DFT results

bixbyite Y2O3, yttrium vacancy paired with nitrogen incorporated on the oxygen sublattice (VY–NO), charge +1, spin 1/2, on the Y site with 6 O at a mean 2.28 Å, about C1 symmetry, nucleus: Y with 6 O at 2.16 to 2.80 Å, 3.72 Å from the atom with the most spin
functional: HSE06
remark: the isotropic part lacks core polarization
⁸⁹Y isotropic hyperfine coupling constant: -0.90 MHz
anisotropic ⁸⁹Y hyperfine parameter b (A∥ = a + 2b): -0.22 MHz